DFT results

## AlN(0001) with 0.75 ML NH$_{2}$ + 0.25 ML NH$_{3}$ on the surface Al atoms, 3-hexyne adsorbed, 1.00 nm² slab cell, gas phase at 10 Pa
transition-state theory on ωB97M-V//r2SCAN+rVV10 results
remark: not checked against measurements; the polar slab has an unscreened field
log10 of the equilibrium fractional coverage by the intact molecule, ignoring reactions (250 °C): -7.6

## pristine Ru(0001), tetrakis(dimethylamido)hafnium adsorbed on a full inhibitor layer of 2,2,6,6-tetramethyl-3,5-heptanedione (enol) (bound by Hthd → C11H19O2* + ½ H2; 1.9 per nm²), less one molecule per cell,, 1.57 nm² slab cell, gas phase at 10 Pa
transition-state theory on r2SCAN+rVV10 results
remark: not checked against measurements; with estimated vibrations
log10 of the equilibrium fractional coverage by the intact molecule, ignoring reactions (250 °C): -7.3